Computed values

According to GLLB-SC, Hf2 S6 Zr1 (space group C2/m, #12) has a hole effective mass (harmonic mean over directions) of 0.728 m0.
According to DFT (PBEsol), lithium titanosilicate (space group P4/nmm, #129) has a hole effective mass (harmonic mean over directions) of 1.496 m0.
At the DFT (PBEsol) level, Ba1 O6 Sn1 Sr1 Ti1 (space group Pmmm, #47) shows a hole effective mass (harmonic mean over directions) of 1.070 m0, a G_Hill of 101.0 GPa, a VRH-averaged elastic modulus E of 252.0 GPa and a maximum zone-centre vibrational frequency of the computational cell of 754.8 1/cm.
According to PBE+D3(BJ), WMoS4 (space group Cm) has a hole effective mass (harmonic mean over directions) of 0.663 m0.
At the WC level, YScAlInN4 (space group Pmm2) shows a hole effective mass (harmonic mean over directions) of 0.619 m0.
According to r2SCAN meta-GGA, Ba2 O9 Sn1 Sr1 Zr2 (space group Cmmm, #65) (remark: doubtful) has a hole effective mass (harmonic mean over directions) of 1.241 m0.
At the WC level, Hf1 O6 Si1 Zr1 (space group P1, #1) (remark: doubtful) shows a hole effective mass (harmonic mean over directions) of 3.317 m0.
According to PBE+D3(BJ), an isolated sheet of ordered WS1.5Se0.5 (space group Cm, #8) (3 layers) has a hole effective mass (harmonic mean over directions) of 0.791 m0.
According to DFT (PBEsol), NaLiTaNbO6 (space group R3) has a hole effective mass (harmonic mean over directions) of 2.721 m0 and a formation energy referenced to the R3 phases of Li2TaNbO6 and Na2TaNbO6 of 17.36 meV per atom.
At the vdW-DF level, ordered W0.5Mo0.5Te2 (space group Pmma, #51) (remark: doubtful) shows a hole effective mass (harmonic mean over directions) of 0.755 m0.
According to PBE+D4, ordered CdS0.6Te0.4 (space group I-4m2, #119) has a hole effective mass (harmonic mean over directions) of 0.176 m0.
According to DFT (PBEsol), Cs2Au2I5Cl (space group I4mm) has a hole effective mass (harmonic mean over directions) of 0.155 m0, a maximum zone-centre vibrational frequency of the computational cell of 294.3 1/cm and a formation energy referenced to the I4/mmm phases of CsAuCl3 and CsAuI3 of 1.834 meV per atom.
According to r2SCAN+rVV10, Sn4SiGe3O16 (space group Imm2) has a hole effective mass (harmonic mean over directions) of 1.430 m0.
According to DFT (PBEsol), Mg3 S1 Te2 (space group C2/m, #12) has a hole effective mass (harmonic mean over directions) of 0.306 m0.
According to r2SCAN meta-GGA, ordered Sc0.5In0.5N (space group C2/m, #12) (remark: doubtful) has a hole effective mass (harmonic mean over directions) of 0.608 m0.
At the DFT (PBE) level, Ge1 O5 W1 (space group Pmc21, #26) (remark: doubtful) shows a hole effective mass (harmonic mean over directions) of 6.293 m0.
At the DFT (PBE) level, ordered Mg0.2Zn0.8S0.2Se0.8 (space group R3m, #160) shows a hole effective mass (harmonic mean over directions) of 0.310 m0.
At the WC level, In3 S4 Sb1 (space group I-43m, #217) shows a hole effective mass (harmonic mean over directions) of 0.514 m0.
According to DFT-LDA, a sheet of 1T-HfS2 (space group P-3m1) (2 layers) has a hole effective mass (harmonic mean over directions) of 0.240 m0.
At the r2SCAN+D3(BJ)-ATM level, Al1 N3 Sc2 (space group P21/m, #11) shows a hole effective mass (harmonic mean over directions) of 0.438 m0.
At the r2SCAN meta-GGA level, ordered Sn0.2Si0.4Ge0.4 (space group Cm, #8) shows a hole effective mass (harmonic mean over directions) of 0.119 m0 and a formation energy referenced to the C2/m phases of SnGe4 and SnSi4 of 10.38 meV per atom.
At the DFT (PBEsol) level, In2 Mg1 N4 Ti1 (space group P-6m2, #187) shows a hole effective mass (harmonic mean over directions) of 0.381 m0, a G_Hill of 50.58 GPa, a VRH-averaged elastic modulus E of 136.6 GPa, an elastic tensor component C11 of 239.4 GPa, an elastic tensor component C12 of 187.8 GPa and an elastic tensor component C13 of 92.28 GPa.
According to DFT (PBEsol), Cd8 S5 Se3 Te4 Zn4 (space group P1, #1) has a hole effective mass (harmonic mean over directions) of 0.240 m0 and a formation energy referenced to the Cm phases of Cd2ZnSe2Te and Cd2ZnS2Te of -0.430 meV per atom.
According to WC, ordered AlAs0.5Sb0.5 (space group R3m, #160) has a hole effective mass (harmonic mean over directions) of 0.208 m0.